## aminated (001) surface of monoclinic HfO2 with bridging NH2 and OH densities of 3.8 and 3.8 nm⁻², respectively, reaction O-H* + HfCl4 → O-HfCl3* + HCl at a full inhibitor layer of aniline (bound by aniline + NH2* → C6H6N* + NH3; 3.8 per nm²), less one molecule per cell,, 1.06 nm² surface unit cell, gas-phase pressure of 10 Pa
transition-state theory on optB88-vdW//r2SCAN+rVV10 results
remark: not checked against measurements; from a constrained structure, not a true saddle; the products lie above the transition state; the slab has a lower form; with estimated vibrations
base-10 logarithm of the per-site net rate in s⁻¹ at 150 °C, assuming no competing reactions: 2.7
base-10 logarithm of the per-site net rate in s⁻¹ at 250 °C, assuming no competing reactions: 4.0
base-10 logarithm of the per-site net rate in s⁻¹ at 350 °C, assuming no competing reactions: 4.1